First-principles data

Q: What does SevenNet-l3i5 (machine-learned potential) give for ordered SnS0.6Se0.2Te0.2 [R3m, rhombohedral]?
A: The V/N is 27.4 Å³/atom.